## α-AlF₃ (112̄0), top Al atom (originally bonded to 5 F) carrying 1 I (the surface has 1 F fewer), in-plane supercell area: 1.39 nm2
r2SCAN+rVV10 results
QTAIM charge of the Al atom: 2.56 e
Δz(Al), outward positive: 0.00 Å
shortest Al-surface bond distance, d_min: 1.77 Å
CN of Al to the surface (remaining bonds, excluding ligands): 4

## isolated slab of 6 cation layers cleaved from bulk rutile TiO₂ (P42/mnm) along the (110) plane, 2×1 surface cell, unpassivated surfaces, 1 La_Ti and 1 F_O co-doping per 38 Å² supercell, dopants in the next-to-outermost cation layer
LDA on r2SCAN+rVV10 geometries results
remark: the same calculation in r2SCAN+rVV10 missed its lab check
energy of segregation from the slab's innermost layers (negative when energetically favourable): -0.647 eV per La

## CoSi (P213), free-standing 0.62 nm thick (110) film, 12 atomic layers, both faces Si-terminated and cut 0.58 Å above the next Co/Si layer, with 3.7 N atoms/nm² adsorbed in an ordered layer on the top face
PBEsol on rescaled r2SCAN geometries results
remark: functionals differ widely on its moments
maximum magnetic moment per atomic site: 0.37 μB
minimum local magnetic moment (negative if antiparallel to the largest): 0.00 μB
signed sum of atomic magnetic moments in the 17-atom cell: 0.87 μB

## elementary step SiH₃Cl(ads) → SiH₂Cl(ads) + H(ads) on CO-precovered (5.7 nm⁻²) δ-Ni₂Si(100) with Ni termination, indexed in the b < a < c setting, periodic surface cell of 1.05 square nanometres
rev-vdW-DF2 results
remark: the layer rearranges into a higher form than its reference, and a lower one may exist
transition-state Si–H bond length for the bond being broken: 2.18 Å
magnitude of the imaginary vibrational wavenumber at the saddle point, slab kept rigid: 344 cm⁻¹
net atomic Bader charges summed over the adsorbate in the transition state: -0.01 e
ZPE correction to Ea,fwd: -0.04 eV

## Ru(0001) surface with a monolayer of hydrogen adsorbed at fcc hollow sites, C atom (in C12H31MoN4, which has no bond to the surface; bonded to N and 3 C; one of 2 alike) of reacted Mo(NtBu)2(NMe2)2 (turned into C12H31MoN4 (with H from the slab, with no bond to the surface)), θ = 0.63 nm⁻²
r2SCAN on r2SCAN+rVV10 geometries results
remark: other products may be lower; the hole is probably overscreened in this small cell; a charge-transfer final state, so the main line may lie higher
Bader charge on C in the core-hole state, including the charge of the hole: -0.67 e
Bader electron gain ΔN of the adsorbate in response to core ionization (overestimates the transferred charge): 0.51

## α-cristobalite SiO2(101) with 4.9 F per nm², ligand transfer F* + B(CH3)3 → CH3* + BF(CH3)2, which hands CH3 to a top Si atom (originally bonded to 3 O and 1 F), 1.63 nm² cell
transition-state theory on ωB97M-V//r2SCAN+rVV10 with a CCSD(T) cluster correction results
remark: r2SCAN+rVV10 missed its lab check on barriers
log10 of the reaction rate per free site (s⁻¹) from the gas at 1 Torr and 150 °C: -21.6
log10 of the reaction rate per free site (s⁻¹) from the gas at 1 Torr and 250 °C: -17.6
log10 of the reaction rate per free site (s⁻¹) from the gas at 1 Torr and 350 °C: -14.9
log10 of the rate constant (s⁻¹) from the adsorbed state at 150 °C: -13.5
log10 of the rate constant (s⁻¹) from the adsorbed state at 250 °C: -9.0
log10 of the rate constant (s⁻¹) from the adsorbed state at 350 °C: -5.9

## InGaZnO₄ in the amorphous state, reaction Zn-O + H2 → Zn-H + H-O of one molecule with one Zn-O bond, attack on Zn in one ZnO5 unit, breaking a representative 2.06 Å bond to O with 2 Zn and 2 In neighbors at 84°, 115° and 138° to that bond
PBE0-D3(BJ) on r2SCAN+rVV10 geometries results
remark: a learned potential made the glass; reducing the cations instead may be far more favourable
computed transition-state band gap at Γ: 2.89 eV
computed zone-centre energy gap of the cell at the product geometry: 3.35 eV

## MoF₆* dissociation to MoF₅* + F* over Si-precovered, Si-terminated Mo₃Si(110) (8.9 adatoms/nm²), periodic surface cell of 1.35 square nanometres
r2SCAN+rVV10//rev-vdW-DF2 results
remark: the same calculation in rev-vdW-DF2 missed its lab check on clean surfaces' barriers; further bonds break past the saddle
transition-state energy relative to the adsorbed reactant: 0.37 eV
Ea,app (from the gas-phase reactant): -2.02 eV
change in transition-state energy from the clean surface, with both energies relative to the gas: -0.35 eV